{"compound": "Nb2W2S3Se5", "space_group": "Pm", "system": "P_Se (site 1 of 5), 1 in 10", "method": "SCAN+rVV10", "density of states within about 0.4 eV of the Fermi level [states/eV per atom]": 0.417}
{"compound": "Ta3Nb4CN6", "space_group": "I4mm", "system": "Sb_Nb (site 3 of 4), 25% Sb", "method": "MS-PBEl", "density of states within about 0.4 eV of the Fermi level [states/eV per atom]": 0.438}
{"compound": "Ba2IrO4", "space_group": "I4/mmm", "system": "F substituting for O (next to 1 Ir), 1 in 20", "method": "r2SCAN meta-GGA", "density of states within about 0.4 eV of the Fermi level [states/eV per atom]": 0.408}
{"compound": "Pd9In2Sb", "space_group": "P4/mmm", "system": "neutral Pd vacancy (site 4 of 4), 24-atom cell", "method": "r2SCAN meta-GGA", "density of states within about 0.4 eV of the Fermi level [states/eV per atom]": 0.517}
{"compound": "MgLaCu2Si2", "space_group": "C2/m", "method": "optB88-vdW", "density of states within about 0.4 eV of the Fermi level [states/eV per atom]": 0.345}
{"compound": "Hf6InAl", "space_group": "P4/mmm", "system": "Pb_Al, 1 in 4", "method": "r2SCAN meta-GGA", "density of states within about 0.4 eV of the Fermi level [states/eV per atom]": 0.821}
{"compound": "Nb2WMoSe8", "space_group": "P-6m2", "method": "rVV10", "density of states within about 0.4 eV of the Fermi level [states/eV per atom]": 0.441}
{"compound": "WAl12", "space_group": "Im-3", "system": "Ti_Al, 2.08% Ti", "method": "WC", "density of states within about 0.4 eV of the Fermi level [states/eV per atom]": 0.366}
{"compound": "Y3RhZn2", "space_group": "P4/mmm", "system": "neutral V_Y (8-fold site), 24-atom cell", "method": "MS1", "density of states within about 0.4 eV of the Fermi level [states/eV per atom]": 0.679}
{"compound": "W2MoAl", "space_group": "Ama2", "method": "r2SCAN+rVV10", "density of states within about 0.4 eV of the Fermi level [states/eV per atom]": 0.374}
{"compound": "MoNiAs", "space_group": "P-62m", "system": "P_As (3-fold site), 1 in 9", "method": "DFT (PBEsol)", "density of states within about 0.4 eV of the Fermi level [states/eV per atom]": 0.705}
{"compound": "InSb4Te7", "space_group": "P-3m1", "method": "MS0", "density of states within about 0.4 eV of the Fermi level [states/eV per atom]": 0.254}